DFT results

formula & system & theory & remark & result \\
\hline
amorphous oxide with a metal composition of In:Ga:Zn = 5:1:6 & In atom (bonded to 5 O; to 6 O without the defect; 3.50 Å from the defect) at interstitial H (charge -1; as H on metal; nearest metals In at 1.8 Å, In at 1.9 Å, In at 2.8 Å, Ga at 3.1 Å and In at 3.5 Å) & HSE06 on r²SCAN geometries & such values missed their lab check, which had only other elements; a learned potential made the glass; usually not the lowest form at this charge; includes a lasting rearrangement of the glass & ¹¹⁵In NQCC (C_Q) 206 MHz \\
amorphous In-Ga-Zn oxide (In:Ga:Zn = 1:3:6) & In atom (bonded to 5 O; to 6 O without the defect; 2.62 Å from the defect) at an O vacancy with one H 2.4 Å away (charge -1; as H on metal; the missing O was bonded to 2 In, 1 Ga and 1 Zn; the metals nearest to the vacant site are In at 1.7 Å, Ga at 1.9 Å, Zn at 2.3 Å, In at 2.6 Å and Zn at 3.4 Å) & LAK on r²SCAN geometries & such values missed their lab check, which had only other elements; a learned potential made the glass; it may ionize in a larger cell; metals trap two of the electrons, and in HSE06 such forms are almost never as stable as charge +1 & ¹¹⁵In NQCC (C_Q) -277 MHz \\
amorphous In-Zn-O with In:Zn = 5:1 & In atom (neighbours O at 2.02, 2.08, 2.13, 2.14 and 2.27 Å; nearest metal Zn at 3.02 Å; 1.92 Å from the defect) at an O vacancy (charge +2; the missing O was bonded to 3 In; nearest metals In at 1.9 Å, In at 2.1 Å, In at 3.0 Å, In at 3.6 Å and In at 3.7 Å) & LAK on r²SCAN geometries & such values missed their lab check, which had only other elements; a learned potential made the glass; includes a lasting rearrangement of the glass & ¹¹⁵In NQCC (C_Q) -197 MHz; EFG tensor asymmetry 0.53 \\
amorphous In-Ga-Zn oxide (In:Ga:Zn = 2:3:1) & In atom (bonded to 5 O and 1 H; to 6 O without the defect; 2.07 Å from the defect) at an O vacancy holding one H (charge +1; as H on metal; the missing O was bonded to 1 In, 2 Ga and 1 Zn; nearest metals Ga at 1.8 Å, Zn at 2.2 Å, In at 2.4 Å, Ga at 3.1 Å and Zn at 3.5 Å) & LAK on r²SCAN geometries & such values missed their lab check, which had only other elements; a learned potential made the glass; includes a lasting rearrangement of the glass & ¹¹⁵In NQCC (C_Q) 212 MHz \\
amorphous oxide with a metal composition of In:Ga:Zn = 3:2:1 & In atom (bonded to 6 O; 2.95 Å from the defect) at interstitial H (charge +1; as a hydroxyl; nearest metals Ga at 2.4 Å, In at 2.5 Å, In at 2.8 Å, In at 2.9 Å and In at 3.0 Å) & LAK on r²SCAN geometries & such values missed their lab check, which had only other elements; a learned potential made the glass & ¹¹⁵In NQCC (C_Q) -307 MHz \\
amorphous oxide with a metal composition of In:Ga:Zn = 3:1:1 & In atom (bonded to 6 O; to 5 O without the defect; 3.62 Å from the defect) at interstitial H (charge -1; as a hydroxyl; nearest metals Zn at 2.5 Å, In at 2.6 Å, In at 2.6 Å, Ga at 2.6 Å and In at 2.9 Å) & HSE06 on r²SCAN geometries & such values missed their lab check, which had only other elements; a learned potential made the glass; metals trap two of the electrons, and in HSE06 such forms are almost never as stable as charge +1; includes a lasting rearrangement of the glass & ¹¹⁵In NQCC (C_Q) 275 MHz \\
amorphous InGaZnO4 (cooled at 3 K/ps) & In atom (bonded to 5 O; 2.60 Å from the defect) at an O vacancy holding one H (charge -1; as H on metal; the missing O was bonded to 1 In, 1 Ga and 1 Zn; nearest metals Ga at 1.6 Å, In at 1.9 Å, Zn at 1.9 Å, Ga at 3.2 Å and In at 3.5 Å) & LAK on r²SCAN geometries & such values missed their lab check, which had only other elements; a learned potential made the glass; metals trap two of the electrons, and in HSE06 such forms are almost never as stable as charge +1; includes a lasting rearrangement of the glass & ¹¹⁵In NQCC (C_Q) 109 MHz \\
amorphous In-Ga-O with In:Ga = 1:2 & In atom (bonded to 5 O; 3.73 Å from the defect) at interstitial H (charge -1; as a hydroxyl; nearest metals Ga at 2.5 Å, Ga at 2.6 Å, In at 2.6 Å, Ga at 2.8 Å and In at 2.8 Å) & HSE06 on r²SCAN geometries & such values missed their lab check, which had only other elements; a learned potential made the glass; metals trap two of the electrons, and in HSE06 such forms are almost never as stable as charge +1; includes a lasting rearrangement of the glass & ¹¹⁵In NQCC (C_Q) 282 MHz \\
amorphous In-Ga-O with In:Ga = 2:1 & In atom (bonded to 6 O at 2.08 to 2.52 Å), quenched sample no. 4, free of defects & HSE06 on r²SCAN geometries & such values missed their lab check, which had only other elements; a learned potential made the glass & ¹¹⁵In NQCC (C_Q) 323 MHz \\
amorphous In-Zn-O with In:Zn = 1:2 & In atom (bonded to 6 O at 2.12 to 2.59 Å), quenched sample no. 4, free of defects & DFT (r2SCAN) & such values missed their lab check, which had only other elements; a learned potential made the glass; the sign means little, as η is near 1 & ¹¹⁵In NQCC (C_Q) -183 MHz; EFG tensor asymmetry 0.91 \\
amorphous oxide with a metal composition of In:Ga:Zn = 1:4:1 & In atom (bonded to 6 O at 2.02 to 2.44 Å), quenched sample no. 4, free of defects & DFT (r2SCAN) & such values missed their lab check, which had only other elements; a learned potential made the glass & ¹¹⁵In NQCC (C_Q) -284 MHz; EFG tensor asymmetry 0.56 \\
amorphous oxide with a metal composition of In:Ga:Zn = 4:1:1 & In atom (bonded to 6 O at 2.06 to 2.39 Å), quenched sample no. 7, free of defects & HSE06 on r²SCAN geometries & such values missed their lab check, which had only other elements; a learned potential made the glass; the sign means little, as η is near 1 & ¹¹⁵In NQCC (C_Q) 146 MHz \\
amorphous In-Zn-O with In:Zn = 2:1 & In atom (bonded to 5 O at 2.03 to 2.41 Å), quenched sample no. 5, free of defects & DFT (r2SCAN) & such values missed their lab check, which had only other elements; a learned potential made the glass & ¹¹⁵In NQCC (C_Q) -208 MHz; EFG tensor asymmetry 0.33 \\
In$_2$O$_3$ with an amorphous structure & In atom (bonded to 6 O at 2.08 to 2.27 Å), quenched sample no. 5, free of defects & DFT (r2SCAN) & such values missed their lab check, which had only other elements; a learned potential made the glass & ¹¹⁵In NQCC (C_Q) -189 MHz; EFG tensor asymmetry 0.47 \\
amorphous In-Ga-O with In:Ga = 3:1 & In atom (bonded to 6 O; 3.88 Å from the defect) at an O vacancy (charge 0; the missing O was bonded to 2 In and 2 Ga; nearest metals Ga at 1.7 Å, In at 2.3 Å, Ga at 2.4 Å, In at 2.5 Å and Ga at 3.5 Å) & DFT (r2SCAN) & such values missed their lab check, which had only other elements; a learned potential made the glass; the structure isn't a minimum in HSE06; it may ionize in a larger cell & ¹¹⁵In NQCC (C_Q) -258 MHz; EFG tensor asymmetry 0.62 \\
amorphous oxide with a metal composition of In:Ga:Zn = 10:1:1 & In atom (bonded to 6 O at 2.12 to 2.22 Å), quenched sample no. 7, free of defects & HSE06 on r²SCAN geometries & such values missed their lab check, which had only other elements; a learned potential made the glass & ¹¹⁵In NQCC (C_Q) 76 MHz \\
amorphous oxide with a metal composition of In:Ga:Zn = 1:2:1 & In atom (bonded to 4 O at 2.02 to 2.06 Å), quenched sample no. 6, free of defects & HSE06 on r²SCAN geometries & such values missed their lab check, which had only other elements; a learned potential made the glass & ¹¹⁵In NQCC (C_Q) -191 MHz \\
amorphous oxide with a metal composition of In:Ga:Zn = 2:1:2 & In atom (bonded to 5 O; to 6 O without the defect; 2.80 Å from the defect) at an O vacancy (charge +2; the missing O was bonded to 2 In, 1 Ga and 1 Zn; nearest metals Ga at 1.6 Å, Zn at 2.1 Å, In at 2.6 Å, In at 2.8 Å and Zn at 3.4 Å) & LAK on r²SCAN geometries & such values missed their lab check, which had only other elements; a learned potential made the glass; the sign means little, as η is near 1 & ¹¹⁵In NQCC (C_Q) -255 MHz \\
amorphous In-Ga-O with In:Ga = 1:1 & In atom (bonded to 5 O; 3.36 Å from the defect) at an O vacancy (charge 0; the missing O was bonded to 3 Ga; nearest metals Ga at 1.5 Å, Ga at 1.6 Å, Ga at 2.4 Å, In at 3.4 Å and Ga at 3.4 Å) & LAK on r²SCAN geometries & such values missed their lab check, which had only other elements; a learned potential made the glass & ¹¹⁵In NQCC (C_Q) 262 MHz \\
amorphous oxide with a metal composition of In:Ga:Zn = 2:1:1 & In atom (with a share of the trapped electrons; neighbours O at 2.10, 2.10, 2.21, 2.32 and 2.33 Å; nearest metal In at 2.89 Å; 2.29 Å from the defect) at an O vacancy (charge 0; the missing O was bonded to 3 In and 1 Zn; nearest metals In at 1.8 Å, Zn at 2.1 Å, In at 2.3 Å, In at 2.3 Å and Ga at 3.3 Å) & HSE06 on r²SCAN geometries & such values missed their lab check, which had only other elements; a learned potential made the glass & ¹¹⁵In NQCC (C_Q) 205 MHz; EFG tensor asymmetry 0.74 \\
amorphous In-Ga-O with In:Ga = 1:5 & In atom (bonded to 6 O at 2.06 to 2.39 Å), quenched sample no. 4, free of defects & DFT (r2SCAN) & such values missed their lab check, which had only other elements; a learned potential made the glass; the sign means little, as η is near 1 & ¹¹⁵In NQCC (C_Q) -202 MHz; EFG tensor asymmetry 0.93 \\
amorphous In-Ga-Zn oxide (In:Ga:Zn = 2:1:3) & In atom (bonded to 5 O; to 6 O without the defect; 2.57 Å from the defect) at an O vacancy holding two H (charge 0; as two H on metals; the missing O was bonded to 3 In and 1 Zn; nearest metals In at 2.0 Å, In at 2.1 Å, Zn at 2.5 Å, In at 2.6 Å and Zn at 3.2 Å) & DFT (r2SCAN) & such values missed their lab check, which had only other elements; a learned potential made the glass & ¹¹⁵In NQCC (C_Q) -256 MHz; EFG tensor asymmetry 0.35 \\
amorphous In-Zn-O with In:Zn = 1:5 & In atom (bonded to 5 O; 2.59 Å from the defect) at interstitial H (charge -1; as a hydroxyl; nearest metals Zn at 2.3 Å, Zn at 2.3 Å, Zn at 2.5 Å, Zn at 2.5 Å and In at 2.6 Å) & LAK on r²SCAN geometries & such values missed their lab check, which had only other elements; a learned potential made the glass; it may ionize in a larger cell; metals trap two of the electrons, and in HSE06 such forms are almost never as stable as charge +1 & ¹¹⁵In NQCC (C_Q) -278 MHz \\
amorphous In-Zn-O with In:Zn = 1:3 & In atom (neighbours O at 2.11, 2.12, 2.13, 2.17 and 2.23 Å; nearest metal In at 3.15 Å; 3.25 Å from the defect) at interstitial H (charge +1; as a hydroxyl; nearest metals Zn at 2.3 Å, Zn at 2.4 Å, In at 2.7 Å, Zn at 2.9 Å and Zn at 3.2 Å) & DFT (r2SCAN) & such values missed their lab check, which had only other elements; a learned potential made the glass; includes a lasting rearrangement of the glass & ¹¹⁵In NQCC (C_Q) 202 MHz; EFG tensor asymmetry 0.42 \\